At the HISS+SOC level, triclinic cesium lead oxide Cs₂PbO₂ [P1̄] shows a theoretical energy gap of 2.99 eV. At the DFT (r2SCAN) level, a Ni_Pt center (site 1 of 4) in triclinic Pt-In compound Pt₇In₃ [P1̄] (substituted fraction x = 1/21) shows a density of electronic states g(E) within roughly 0.4 eV on either side of the Fermi level of 0.533 states/eV per atom.